First-principles data

[r²SCAN] orthorhombic Sn3GeO8 (space group Cmmm), neutral oxygen vacancy (site 1 of 3), 48-atom supercell: calculated width of the largest electronic gap close to E_F = 1.861 eV, calculated highest occupied to lowest unoccupied eigenvalue gap = 1.861 eV
[GGA-PBEsol] orthorhombic WMo2(100) (space group Fmmm), 6.3 Å thick film: WF = 4.09 eV
[GGA-PBEsol] monoclinic Sc2GeSiO7 (space group Cm): average volume per atom = 11.9 Å3/atom
[PET-MAD-S 1.6+D3(BJ) (machine-learned potential)] rhombohedral Sb2Se2Te (space group R3m), sheet, layer number N = 1: cleavage energy = 0.37 J m-2
[GGA-PBE] orthorhombic BaSrZrTiO6 (space group Pmmm): mean separation ⟨d⟩ between strontium and its 12 closest neighbors = 2.882 Å
[PBE+D3(BJ)] orthorhombic Cu2SeTe (space group Pmm2), neutral selenium vacancy, 32-atom cell, chemical potentials of the pure elements: ΔE_f = 1.02 eV
[HSE] rhombohedral K2Sn2O3 (space group R-3m), tin-site bismuth, 1 in every 8 substituted (remark: doubtful): calculated width of the largest electronic gap close to E_F = 0.918 eV, total spin magnetic moment of the cell = 1 Bohr magnetons
[RPBE+D3] hexagonal cadmium telluride(10-10), 15.9 Å thick film: conduction band minimum below the vacuum level = 3.88 eV [expt.: CdTe (zinc blende, F-43m): electron affinity 4.28 eV (300 K)]
[GGA-PBEsol] AuBiTe4 (space group P2/m), (100) surface, 17.6 Å film: D(E) averaged from about 0.2 eV below to about 0.2 eV above E_F = 0.369 states/eV per atom
[GGA-PBE] trigonal Rb2IrF6 (space group P-3m1), neutral fluorine self-interstitial, 27-atom supercell: largest atomic shift in the host crystal = 0.816 Å
[r²SCAN] Sn2SSe3, sheet: unit-cell parameter a = 3.796 Å, lattice parameter b = 6.568 Å, average distance from each atom to its closest neighbor = 2.653 Å, height difference Δz between the highest and lowest atoms = 3.181 Å, mean separation ⟨d⟩ between tin and its 6 closest neighbors = 2.682 Å
[rSCAN] monoclinic HfSi3O8 (space group P2/m), oxygen-site nitrogen (site 2 of 4), with 6.25% nitrogen: total spin magnetic moment of the cell = 1 Bohr magnetons, largest local magnetic moment (spin contribution) = 0.517 Bohr magnetons